First-principles data

Crystal & Space group & Case & Functional & Remark & Result \\
\hline
HfNbCSb & P6$_{3}$mc, hexagonal & - & r2SCAN meta-GGA & - & density 10.11 g/cc; mean nearest-neighbour distance 2.418 Å; lattice parameter a 3.423 Å; unit-cell edge length c 13.12 Å; Nb-site bond length averaged over the 3 nearest neighbours 2.265 Å \\
Ti$_{3}$TaNb$_{2}$Mn$_{3}$Ru$_{3}$ & Cmm2, orthorhombic & - & r2SCAN meta-GGA & - & average bond length from Ta to its 14 closest atoms 2.832 Å \\
ordered YTa$_{0.5}$Nb$_{0.5}$O$_{4}$ & C2, monoclinic & - & r2SCAN meta-GGA & doubtful: two programs disagree under PBEsol & effective mass of electrons 3.26 mₑ \\
TaMo2 & P4/mmm & - & HSE06 hybrid DFT & - & N(E) within ~0.4 eV of E$_{F}$ 0.443 states/eV per atom \\
HfAu$_{5}$Al & P4/mmm, tetragonal & - & HSE06 hybrid DFT & - & N(E) within ~0.2 eV of E$_{F}$ 0.399 states/eV per atom \\
Ga4Si & I4/m & - & MACE-MPA-0 (machine-learned potential) & doubtful: it relaxed to a cell whose proportions differ from the given one's by over 8% & frequency of the lowest Γ-point optical mode (negative values denote imaginary frequencies) 53.75 cm^-1 \\
ordered NbGa$_{0.5}$Al$_{1.5}$ & R-3m, rhombohedral & at 9 GPa & r2SCAN meta-GGA & - & N(E) within ~0.2 eV of E$_{F}$ 0.511 states/eV per atom \\
CaPdBr$_{5}$ & C2/c, monoclinic & - & WC & - & theoretical bandgap 0.00 eV \\